Calculated properties

The reaction Ru(chd)(CO)3 → Ru(chd)(CO)2* + CO* (Ru(chd)(CO)3 = tricarbonyl(1,3-cyclohexadiene)ruthenium) at a full inhibitor layer of ethanol (bound by EtOH → C2H5O* + ½ H2; 5.7 per nm²) on clean (0001) surface of ruthenium (surface cell area 1.57 nm², p = 10 Pa) was studied in transition-state theory on rev-vdW-DF2//r²SCAN+rVV10 (remark: not checked against measurements; a spectator ligand has slipped on or left its metal; from a constrained structure, not a true saddle; the inhibitors move aside, over an unknown barrier; the top may be a constrained point on the way into the layer; with estimated vibrations), where its log10 of the net rate per site in s⁻¹, ignoring competing reactions (150 °C) equals -9.9, its log10 of the net rate per site in s⁻¹, ignoring competing reactions (250 °C) equals -8.4 and its log10 of the net rate per site in s⁻¹, ignoring competing reactions (350 °C) equals -7.4.
Within scalar-relativistic Hartree-Fock, a two-atom system of uncharged Ar and Os in free space (state: lowest found, energy reference: free atoms) (remark: not checked against measurements) is found to have an interaction energy (0.3 Å apart) of 7912.8 eV, an interaction energy (0.35 Å apart) of 5299.6 eV, an interaction energy (0.4 Å apart) of 3661.2 eV, an interaction energy (0.45 Å apart) of 2577.2 eV, an interaction energy (0.5 Å apart) of 1855.4 eV and an interaction energy (0.6 Å apart) of 1030.9 eV.